First-principles data

trigonal Al$_{2}$GaN$_{3}$ (No. 164) / PET-OMAD-S (machine-learned potential) (remark: without LO-TO splitting) / highest zone-center phonon: 764 cm-1
monoclinic Fe$_{6}$Co$_{4}$MnNi (No. 12) / DFT (PBEsol) / lowest optical phonon at the zone centre (negative if imaginary): 76.50 cm⁻¹
Ni2PtCo (P4/mmm) / hybrid DFT (HSE06) (remark: doubtful: the cell isn't fully relaxed) / calculated band gap: 0.00 eV
cubic Au$_{2}$Sb (No. 225) / hybrid DFT (HSE06) / formation energy: 0.08 eV/atom
γ'-MoC (No. 194), under an applied pressure of 12 GPa / DFT (r2SCAN) / lattice constant a: 2.878 Å / lattice constant c: 11.25 Å / density: 8.882 g/cm³ / mean distance to the nearest neighbour: 2.171 Å / shortest distance from C to its first shell of neighbours: 2.164 Å / longest distance from C to its first shell of neighbours: 2.190 Å [lab value: MoC (phase not stated) at ambient pressure: density = 9.15 g/cm³ (298 K); MoC (γ', TiP type, P63/mmc) at ambient pressure: a = 2.932, c = 10.97 Å (probably stabilised by oxygen or other impurities)]
orthorhombic SnHg$_{2}$Cd$_{2}$S$_{5}$ (No. 44) / DFT (PBEsol) (remark: doubtful: the gap is so narrow that the bands may be inverted) / electron effective mass: 0.15 m_e
trigonal Ga$_{2}$AlN$_{2}$Sb (No. 156) / WC / density of states within about 0.4 eV of the Fermi level: 0.189 states/eV per atom
tetragonal LaFeNiSi$_{2}$ (No. 119) / hybrid DFT (HSE06) (remark: without LO-TO splitting) / highest zone-center phonon: 366 cm-1
orthorhombic Ta$_{2}$O$_{5}$ (No. 59), biaxially strained by +3% in the (001) plane / DFT (PBEsol) / highest zone-centre vibration of the computed cell: 871.5 cm⁻¹ / energy relative to the unstrained cell: 39.79 meV/atom / mean in-plane stress, positive in tension: 14.64 GPa
Sr3Al2As3P (C2), +2.4% uniaxial strain along [100], other dimensions held / DFT (PBEsol) (remark: without LO-TO splitting) / highest zone-center phonon: 383 cm-1
monoclinic LaO$_{2}$ (No. 12) / hybrid DFT (HSE06) / calculated smallest direct gap: 5.471 eV
orthorhombic ZrSi$_{2}$C$_{3}$ (No. 44) / hybrid DFT (HSE06) / calculated band gap: 1.11 eV